HSE06 run on Ta10Ga6N (P-31m, #162), germanium substituting for gallium (Ge_Ga), 1 in 12 finished: energy of substitution = -0.39 eV
r2SCAN run on Pd5Sn (C2/m, #12), (100) facet, 16.5 Å film finished: average DOS within approximately ±0.2 eV of the Fermi level = 0.686 states/eV per atom
HSE06 run on tricalcium tungstate (R-3, #148), sulfur substituting for oxygen (S_O) (site 2 of 2), 1 in 24 finished: a-axis length = 9.409 Å, lattice parameter c = 11.15 Å, mean shortest interatomic distance from the doping site = 2.479 Å, relative variation of the volume per atom = 2.155 %
PBEsol run on Ag4CuAl3 (P2/m, #10), (110) facet, 9.8 Å film finished: electron work function = 4.57 eV
LDA run on Sc2GeTe4 (C2/m, #12) finished: theoretical energy of the lowest unoccupied state relative to the highest occupied state = 0.157 eV
PBEsol run on KAgRuCl6 (P312, #149), neutral native potassium interstitial (K_i), 27-atom cell, from the pure elements finished: formation energy E_f = -2.96 eV
SevenNet-0 (machine-learned potential) run on SBN50 (P2/m, #10) finished: elastic Debye temperature θD = 412.1 K
r2SCAN run on Cd4ZnSe2Te3 (C2), I substituting for Te (site 3 of 3), 1 in 9 finished: a-axis length = 6.341 Å, b = 31.79 Å, lattice parameter c = 4.462 Å, average of the 4 shortest interatomic distances from the doping site = 2.995 Å, relative variation of the volume per atom = 2.099 %